Formula & Space group & Case & Functional & Remark & Electron work function [eV] \\
\hline
Co2 Ni2 Pt1 & - & (10-11) slab, ~9 Å thick, indexed on the ordered crystal's axes, outermost Co replaced by Pd & TM & - & 4.94 \\
Pd4 Rh1(10-11) slab & R-3m & 9.4 Å thin film & DFT (PBEsol) & - & 5.05 \\
La2RuCo3 & P63/mmc & (10-10) surface, 13.3 Å film & HSE06 hybrid DFT & doubtful & 2.31 \\
CaCu2Si & R-3m & (11-20) surface, 6.1 Å film & r2SCAN meta-GGA & - & 4.13 \\
Co1 Cu1 In1 Sc1(1 1 0) slab & F-43m & 4.4 Å thin film & HSE06 hybrid DFT & doubtful & 3.52 \\
Cu4 Mn1 Se4(0 0 1) slab & I-42m & 5.6 Å thin film & DFT (PBEsol) & - & 4.36 \\
Hf1 Mn2 Nb1(1 1 0) slab & Fm-3m & 4.3 Å thin film & mBEEF & doubtful & 4.07 \\
Co2 Si1 Zn1(1 1 0) slab & Fm-3m & 7.9 Å thin film & vdW-DF3-opt2 & - & 5.23 \\
ScPd2AgGa2 & P-3m1 & (11-20) surface, 8.8 Å film & r²SCAN+D3(BJ) & - & 4.41 \\
Co1 Pt1 Se4 & - & 2D form & DFT (PBEsol) & - & 5.44 \\
Cu1 Rh4 Zr5(1 1 0) slab & P4/mmm & 4.6 Å thin film & AM05 & - & 3.15 \\
Ge2 Ir1 Pd1(0 1 0) slab & Pmn21 & 11.1 Å thin film & optB88-vdW & - & 4.56 \\